Simulation summary

## HfSnO4 (Cmmm, orthorhombic), temperature: 300, grain: 20
DFT-PBEsol results
lattice thermal conductivity along the most conductive direction at room temperature from the Boltzmann transport equation with PBEsol: 40.80 W/(m·K)
average κL at room temperature without isotope scattering (PBEsol, phonon BTE): 29.28 W/(m·K)
PBEsol-BTE ratio of four-phonon to total scattering for heat-transporting modes at room temperature: 4.2 %
phonon mean free path at 50% cumulative lattice thermal conductivity at room temperature (BTE, PBEsol): 65.7 nm
a-axis lattice thermal conductivity at room temperature (BTE, PBEsol): 22.30 W/(m·K)
κL along b at room temperature (BTE, PBEsol): 23.23 W/(m·K)

## Ba8Mg3RuW4O24 (Pm-3m, cubic)
r2SCAN+U results
net spin moment: 0.00 μ_B/atom

## Y5Ge13 (Cmme, orthorhombic)
DFT-r2SCAN results
net spin moment: 0.00 μ_B/atom

## TiNb3O (P4/nmm, tetragonal)
DFT-PBEsol results
bulk modulus: 195 GPa

## Zn4SiO6 (P3), temperature: 300, bands: hse06, carriers: electrons, doping: 19
perturbation theory (r2SCAN) results
high-frequency dielectric constant ε∞ used in the AMSET calculation: 3.3

## Sc7SiS5 (Cmcm, orthorhombic)
DFT-r2SCAN results
ρ_calc: 3.48 g/cc
ΔE vs. competing phases: 15 meV per atom
cohesive energy per atom: 5.45 eV/atom
total density of states (TDOS) at EF: 0.63 per eV per atom

## β-FeP4 (C2/c)
strained cells' levels (r2SCAN, without spin-orbit coupling) results
hole deformation potential: 1.1 eV

## Zn3TeSe2 (Imm2, orthorhombic)
DFT-r2SCAN results
ΔEf: -0.74 eV/atom